r2SCAN meta-GGA gives an O atom (bonded to 2 In and 1 Ga; 3.96 Å from the defect) at interstitial H (charge -1; as a hydroxyl; nearest metals Ga at 2.4 Å, In at 2.7 Å, Ga at 2.8 Å, Ga at 3.0 Å and Ga at 3.0 Å) in amorphous InGaZnO_x (In/Ga/Zn molar ratio 3/2/1) (remark: such values missed their lab check; a learned potential made the glass; metals trap two of the electrons, and in HSE06 such forms are almost never as stable as charge +1) a quadrupole coupling C_Q of ¹⁷O of 5.17 MHz and a field-gradient asymmetry η of 0.68.
HSE06 on r²SCAN geometries predicts that an O atom (bonded to 3 Ga; 2.83 Å from the defect) at an O vacancy (charge 0; the missing O was bonded to 3 Ga and 1 Zn; nearest metals Ga at 1.6 Å, Ga at 1.8 Å, Ga at 2.1 Å, Zn at 2.7 Å and Ga at 3.5 Å) in amorphous oxide of Ga and Zn in the atomic ratio 5:1 (remark: such values missed their lab check; a learned potential made the glass) has a quadrupole coupling C_Q of ¹⁷O of 5.62 MHz.
r2SCAN meta-GGA gives an O atom (bonded to 2 In and 1 Ga; 3.19 Å from the defect) at an O vacancy holding two H (charge +2; as one H on metal and a hydroxyl; the missing O was bonded to 2 In and 2 Ga; nearest metals Ga at 1.9 Å, In at 2.2 Å, In at 2.3 Å, Ga at 3.3 Å and Ga at 3.5 Å) in amorphous oxide of In and Ga in the atomic ratio 2:1 (remark: such values missed their lab check; a learned potential made the glass) a quadrupole coupling C_Q of ¹⁷O of 3.88 MHz and a field-gradient asymmetry η of 0.42.
r2SCAN meta-GGA gives an O atom (bonded to 3 Ga; to 1 In and 3 Ga without the defect; 3.42 Å from the defect) at an O vacancy (charge +2; the missing O was bonded to 3 In and 1 Ga; nearest metals Ga at 2.3 Å, In at 2.3 Å, In at 2.4 Å, In at 2.7 Å and Ga at 2.9 Å) in amorphous oxide of In and Ga in the atomic ratio 1:2 (remark: such values missed their lab check; a learned potential made the glass) a quadrupole coupling C_Q of ¹⁷O of 4.07 MHz and a field-gradient asymmetry η of 0.38.
r2SCAN meta-GGA predicts that an O atom (bonded to 1 Ga and 2 Zn; 3.45 Å from the defect) at an O vacancy (charge 0; the missing O was bonded to 2 Ga and 1 Zn; nearest metals Ga at 1.7 Å, Zn at 1.9 Å, Ga at 2.9 Å, Ga at 3.0 Å and Ga at 3.6 Å) in amorphous Ga-Zn oxide (Ga:Zn = 1:1) (remark: such values missed their lab check; a learned potential made the glass; includes a lasting rearrangement of the glass) has a quadrupole coupling C_Q of ¹⁷O of 4.90 MHz and a field-gradient asymmetry η of 0.60.
r2SCAN meta-GGA predicts that an O atom (of a hydroxyl; neighbours Ga at 1.91 Å (which has 4 O), Ga at 1.93 Å (5 O); H at 0.983 Å; 0.98 Å from the defect) at interstitial H (charge +1; as a hydroxyl; nearest metals Ga at 2.4 Å, Ga at 2.4 Å, Ga at 2.8 Å, Zn at 2.9 Å and Ga at 3.0 Å) in amorphous InGaZnO_x (In/Ga/Zn molar ratio 1/4/1) (remark: such values missed their lab check; a learned potential made the glass) has a quadrupole coupling C_Q of ¹⁷O of 6.22 MHz and a field-gradient asymmetry η of 0.57.
r2SCAN meta-GGA gives an O atom (bonded to 1 In and 3 Zn; 3.62 Å from the defect) at interstitial H (charge -1; as a hydroxyl; nearest metals Zn at 2.4 Å, Zn at 2.6 Å, Zn at 2.7 Å, Zn at 2.9 Å and Zn at 3.0 Å) in amorphous oxide of In and Zn in the atomic ratio 1:5 (remark: such values missed their lab check; a learned potential made the glass; it may ionize in a larger cell; metals trap two of the electrons, and in HSE06 such forms are almost never as stable as charge +1) a quadrupole coupling C_Q of ¹⁷O of 3.28 MHz and a field-gradient asymmetry η of 0.51.
LAK on r²SCAN geometries gives an O atom (bonded to 3 In; to 3 In and 1 Zn without the defect; 2.62 Å from the defect) at an O vacancy holding one H (charge +1; as H on metal; the missing O was bonded to 1 In and 2 Zn; nearest metals Zn at 1.8 Å, Zn at 1.9 Å, In at 2.4 Å, In at 3.4 Å and Zn at 3.5 Å) in amorphous oxide of In and Zn in the atomic ratio 1:1 (remark: such values missed their lab check; a learned potential made the glass) a quadrupole coupling C_Q of ¹⁷O of 5.52 MHz.
LAK on r²SCAN geometries predicts that an O atom (bonded to 1 In and 2 Ga at 1.81 to 2.22 Å) in amorphous In-Ga oxide (In:Ga = 1:5) (defect-free, quenched sample 3) (remark: such values missed their lab check; a learned potential made the glass) has a quadrupole coupling C_Q of ¹⁷O of -1.54 MHz.
LAK on r²SCAN geometries predicts that an O atom (bonded to 2 In and 2 Zn at 1.94 to 2.29 Å) in amorphous In-Ga-Zn oxide (In:Ga:Zn = 3:1:1) (defect-free, quenched sample 6) (remark: such values missed their lab check; a learned potential made the glass) has a quadrupole coupling C_Q of ¹⁷O of -1.50 MHz.
r2SCAN meta-GGA predicts that an O atom (neighbours In at 2.11 Å (which has 5 O), In at 2.15 Å (6 O), In at 2.23 Å (4 O), In at 2.38 Å (6 O); 1.89 Å from the defect) at an O vacancy (charge 0; the missing O was bonded to 3 In; nearest metals In at 2.1 Å, In at 2.2 Å, In at 2.8 Å, In at 3.6 Å and In at 3.6 Å) in amorphous InGaZnO_x (In/Ga/Zn molar ratio 10/1/1) (remark: such values missed their lab check; a learned potential made the glass; it may ionize in a larger cell; includes a lasting rearrangement of the glass) has a quadrupole coupling C_Q of ¹⁷O of 2.39 MHz and a field-gradient asymmetry η of 0.84.
r²SCAN with semicore states predicts that an O atom (bonded to 3 In and 1 Zn at 2.12 to 2.19 Å) in amorphous InGaZnO_x (In/Ga/Zn molar ratio 5/1/3) (sample 5, generated by quenching, no defect introduced) (remark: such values missed their lab check; a learned potential made the glass) has a quadrupole coupling C_Q of ¹⁷O of 2.15 MHz.
r²SCAN with semicore states predicts that an O atom (bonded to 1 In and 2 Ga at 1.80 to 2.20 Å) in amorphous InGaZnO_x (In/Ga/Zn molar ratio 2/3/1) (sample 8, generated by quenching, no defect introduced) (remark: such values missed their lab check; a learned potential made the glass) has a quadrupole coupling C_Q of ¹⁷O of 5.39 MHz.
LAK on r²SCAN geometries predicts that an O atom (bonded to 2 In and 2 Zn; 3.71 Å from the defect) at an O vacancy with one H 2.7 Å away (charge -1; as H on metal; the missing O was bonded to 1 In and 2 Zn; the metals nearest to the vacant site are Zn at 1.2 Å, Zn at 1.8 Å, In at 2.3 Å, Ga at 2.9 Å and Ga at 2.9 Å) in InGaZnO4 in the amorphous phase (remark: such values missed their lab check; a learned potential made the glass; metals trap two of the electrons, and in HSE06 such forms are almost never as stable as charge +1) has a quadrupole coupling C_Q of ¹⁷O of -2.98 MHz.
LAK on r²SCAN geometries gives an O atom (bonded to 1 In and 2 Ga; 3.00 Å from the defect) at an O vacancy with one H 2.6 Å away (charge -1; as H on metal; the missing O was bonded to 3 In; the metals nearest to the vacant site are In at 1.6 Å, In at 2.2 Å, In at 2.5 Å, In at 2.8 Å and Ga at 3.0 Å) in amorphous oxide of In and Ga in the atomic ratio 3:1 (remark: such values missed their lab check; a learned potential made the glass; it may ionize in a larger cell; metals trap two of the electrons, and in HSE06 such forms are almost never as stable as charge +1) a quadrupole coupling C_Q of ¹⁷O of 3.06 MHz.
LAK on r²SCAN geometries predicts that an O atom (bonded to 2 Ga and 1 Zn; 2.40 Å from the defect) at interstitial H (charge -1; as H on metal; nearest metals Ga at 1.6 Å, Ga at 2.5 Å, Zn at 2.6 Å, Ga at 2.9 Å and Ga at 3.1 Å) in amorphous oxide of Ga and Zn in the atomic ratio 2:1 (remark: such values missed their lab check; a learned potential made the glass; usually not the lowest form at this charge) has a quadrupole coupling C_Q of ¹⁷O of 5.44 MHz.